Compound; Theory; Remark; Result; observed
Zn0.125Cd0.875Te/Cd0.4375Mg0.5625Se0.125Te0.875 on Zn0.25Cd0.75Te(001); HSE06 with spin–orbit coupling; -; "electron barrier from the first layer into the second 0.329 eV; hole barrier from the first layer into the second 0.464 eV; theoretical first layer's gap 1.30 eV; theoretical second layer's gap 2.10 eV"; -
In0.1875Al0.0625Ga0.75As/In0.0625Al0.3125Ga0.625As on GaAs(001); HSE06 with spin–orbit coupling; -; "electron barrier from the first layer into the second 0.326 eV; hole barrier from the first layer into the second 0.198 eV; theoretical first layer's gap 1.12 eV; theoretical second layer's gap 1.65 eV"; -
junction between In0.5625Al0.4375As and In0.3125Ga0.6875As (substrate: InP(001)); HSE06 with spin–orbit coupling; -; "electron barrier from the first layer into the second -0.411 eV; hole barrier from the first layer into the second -0.293 eV; theoretical first layer's gap 1.29 eV; theoretical second layer's gap 0.589 eV"; -
In0.1875Ga0.8125As/Al0.5Ga0.5As0.3125P0.6875 on GaAs(001); HSE06 with spin–orbit coupling; -; "electron barrier from the first layer into the second 0.227 eV; hole barrier from the first layer into the second 0.564 eV; theoretical first layer's gap 1.03 eV; theoretical second layer's gap 1.83 eV"; -
junction between ZnTe and MgSe (substrate: ZnTe(110)); HSE06 with spin–orbit coupling; -; "electron barrier from the first layer into the second -0.399 eV; hole barrier from the first layer into the second 1.64 eV; theoretical first layer's gap 1.99 eV; theoretical second layer's gap 3.23 eV"; -
Si/Si0.71875Ge0.28125 on Si(001); HSE06 with spin–orbit coupling; -; "electron barrier from the first layer into the second 0.0887 eV; hole barrier from the first layer into the second -0.296 eV; theoretical first layer's gap 1.12 eV; theoretical second layer's gap 0.916 eV"; -
junction between In0.5Al0.5As and In0.6875Al0.3125As0.8125Sb0.1875 (substrate: AlP0.4375Sb0.5625(001)); HSE06 with spin–orbit coupling; -; "electron barrier from the first layer into the second -0.244 eV; hole barrier from the first layer into the second -0.438 eV; theoretical first layer's gap 1.45 eV; theoretical second layer's gap 0.770 eV"; -
junction between InAs0.8125Sb0.1875 and In0.3125Al0.6875As0.5Sb0.5 (substrate: GaSb(001)); HSE06 with spin–orbit coupling; -; "electron barrier from the first layer into the second 1.05 eV; hole barrier from the first layer into the second 0.120 eV; theoretical first layer's gap 0.111 eV; theoretical second layer's gap 1.28 eV"; -
junction between Si and Ge (substrate: Si(001)); HSE06 with spin–orbit coupling; -; "electron barrier from the first layer into the second 0.394 eV; hole barrier from the first layer into the second -1.06 eV; theoretical first layer's gap 1.12 eV; theoretical second layer's gap 0.457 eV"; "the interface of Si with Ge: conduction band offset 0.05 eV (in size, (001) face, Ge deposited by CVD on (001) Si, probably not pseudomorphic, reverse-bias capacitance), valence band offset 0.2 eV (Ge's edge is the higher, (111) face, probably less accurate; Ge vacuum-deposited on cleaved Si(111) 2x1, UPS)"
junction between Al0.25Ga0.75As and In0.25Al0.75As0.4375P0.5625 (substrate: In0.125Al0.875As(001)); HSE06 with spin–orbit coupling; -; "electron barrier from the first layer into the second -0.0537 eV; hole barrier from the first layer into the second 0.503 eV; theoretical first layer's gap 1.47 eV; theoretical second layer's gap 1.92 eV"; -
junction between GaAs0.1875P0.1875Sb0.625 and GaAs0.1875Sb0.8125 (substrate: GaAs0.1875P0.1875Sb0.625(001)); HSE06 with spin–orbit coupling; -; "electron barrier from the first layer into the second 0.0310 eV; hole barrier from the first layer into the second -0.252 eV; theoretical first layer's gap 0.842 eV; theoretical second layer's gap 0.621 eV"; -
junction between Ca0.5Pb0.5TiO3 and NaTaO3 (substrate: SrTiO3(001)); a dielectric-dependent hybrid with spin–orbit coupling; this method failed a lab check: barrier for electrons; electron barrier from the first layer into the second 0.452 eV; -
junction between β-Al1.25In0.5Ga0.25O3 and β-Al1.5In0.5O3 (substrate: β-Ga2O3(001)); a dielectric-dependent hybrid with spin–orbit coupling; -; "electron barrier from the first layer into the second 0.355 eV; theoretical first layer's gap 5.60 eV; theoretical second layer's gap 6.11 eV"; -
GaAs/Zn0.8125Cd0.1875Se on Ge(110); HSE06 with spin–orbit coupling; this method failed a lab check: barrier for electrons; electron barrier from the first layer into the second -0.0787 eV; -
In0.1875Ga0.8125As/In0.1875Al0.0625Ga0.75As on In0.1875Al0.0625Ga0.75As(001); HSE06 with spin–orbit coupling; -; "electron barrier from the first layer into the second 0.0531 eV; hole barrier from the first layer into the second 0.0296 eV; theoretical first layer's gap 0.978 eV; theoretical second layer's gap 1.06 eV"; -
junction between K0.5Na0.5TaO3 and Ba0.5Sr0.5GeO3 (substrate: CaSnO3(001)); a dielectric-dependent hybrid with spin–orbit coupling; this method failed a lab check: barrier for electrons; electron barrier from the first layer into the second -2.24 eV; -
junction between In0.0625Ga0.9375Sb and InAs0.75Sb0.25 (substrate: InAs(001)); HSE06 with spin–orbit coupling; -; "electron barrier from the first layer into the second -0.794 eV; hole barrier from the first layer into the second 0.340 eV; theoretical first layer's gap 0.516 eV; theoretical second layer's gap 0.0625 eV"; -
junction between β-Ga2O3 and β-Al0.5In0.5GaO3 (substrate: β-Al0.5In0.5GaO3(001)); a dielectric-dependent hybrid with spin–orbit coupling; -; "electron barrier from the first layer into the second 0.0885 eV; theoretical first layer's gap 4.70 eV; theoretical second layer's gap 4.66 eV"; -
junction between Ge and Si0.59375Ge0.34375Sn0.0625 (substrate: Ge(001)); HSE06 with spin–orbit coupling; -; "electron barrier from the first layer into the second -0.342 eV; hole barrier from the first layer into the second 0.340 eV; theoretical first layer's gap 0.716 eV; theoretical second layer's gap 0.714 eV"; -
junction between In0.25Ga0.75As0.3125Sb0.6875 and In0.5Al0.125Ga0.375As0.125Sb0.875 (substrate: InAs(001)); HSE06 with spin–orbit coupling; -; "electron barrier from the first layer into the second 0.258 eV; hole barrier from the first layer into the second -0.135 eV; theoretical first layer's gap 0.336 eV; theoretical second layer's gap 0.459 eV"; -
junction between AlN and In0.1875Al0.6875Ga0.125N (substrate: Al0.5625Ga0.4375N(10−10)); HSE06 with spin–orbit coupling; -; "electron barrier from the first layer into the second -1.08 eV; theoretical first layer's gap 5.50 eV; theoretical second layer's gap 3.94 eV"; -
junction between GaP0.25Sb0.75 and In0.875Al0.125P0.8125Sb0.1875 (substrate: InP(001)); HSE06 with spin–orbit coupling; -; "electron barrier from the first layer into the second -0.386 eV; hole barrier from the first layer into the second 0.642 eV; theoretical first layer's gap 0.858 eV; theoretical second layer's gap 1.11 eV"; -
junction between CdS and Zn0.75Cd0.25Se0.875Te0.125 (substrate: InP(001)); HSE06 with spin–orbit coupling; -; "electron barrier from the first layer into the second 0.409 eV; hole barrier from the first layer into the second -0.798 eV; theoretical first layer's gap 2.09 eV; theoretical second layer's gap 1.70 eV"; -
junction between In0.0625Al0.9375As and In0.875Ga0.125P (substrate: InP(001)); HSE06 with spin–orbit coupling; -; "electron barrier from the first layer into the second -0.368 eV; hole barrier from the first layer into the second 0.0539 eV; theoretical first layer's gap 1.66 eV; theoretical second layer's gap 1.35 eV"; -
junction between Y0.5Bi0.5ScO3 and KNbO3 (substrate: GdScO3(001)); a dielectric-dependent hybrid with spin–orbit coupling; this method failed a lab check: barrier for electrons; electron barrier from the first layer into the second -2.10 eV; -
junction between KTaO3 and Ba0.5Pb0.5Sn0.25Ti0.75O3 (substrate: Ba0.5Pb0.5Zr0.5Ti0.5O3(001)); a dielectric-dependent hybrid with spin–orbit coupling; this method failed a lab check: barrier for electrons; electron barrier from the first layer into the second -0.375 eV; -
junction between Ge and Si0.03125Ge0.96875 (substrate: Si0.3125Ge0.6875(110)); HSE06 with spin–orbit coupling; -; "electron barrier from the first layer into the second 0.0102 eV; hole barrier from the first layer into the second 0.0289 eV; theoretical first layer's gap 0.624 eV; theoretical second layer's gap 0.663 eV"; -
junction between Al0.25Ga0.75As0.375P0.625 and GaAs (substrate: In0.3125Ga0.6875P(001)); HSE06 with spin–orbit coupling; -; "electron barrier from the first layer into the second -0.124 eV; hole barrier from the first layer into the second -0.458 eV; theoretical first layer's gap 1.96 eV; theoretical second layer's gap 1.38 eV"; -
junction between Al0.5Ga0.5P and Al0.5Ga0.5P0.9375Sb0.0625 (substrate: GaP(001)); HSE06 with spin–orbit coupling; -; "electron barrier from the first layer into the second -0.0304 eV; hole barrier from the first layer into the second -0.349 eV; theoretical first layer's gap 2.21 eV; theoretical second layer's gap 1.83 eV"; -
junction between In0.0625Al0.875Ga0.0625As0.6875Sb0.3125 and Al0.9375Ga0.0625As (substrate: In0.25Al0.75As(001)); HSE06 with spin–orbit coupling; -; "electron barrier from the first layer into the second -0.145 eV; hole barrier from the first layer into the second 0.418 eV; theoretical first layer's gap 1.55 eV; theoretical second layer's gap 1.82 eV"; -
junction between ZnSe0.6875Te0.3125 and Hg0.0625Zn0.9375S0.4375Se0.375Te0.1875 (substrate: ZnSe(001)); HSE06 with spin–orbit coupling; -; "electron barrier from the first layer into the second -0.152 eV; hole barrier from the first layer into the second 0.381 eV; theoretical first layer's gap 1.83 eV; theoretical second layer's gap 2.06 eV"; -
junction between Ge and Si0.9375Ge0.0625 (substrate: Ge(110)); HSE06 with spin–orbit coupling; -; "electron barrier from the first layer into the second -0.424 eV; hole barrier from the first layer into the second 0.515 eV; theoretical first layer's gap 0.716 eV; theoretical second layer's gap 0.808 eV"; -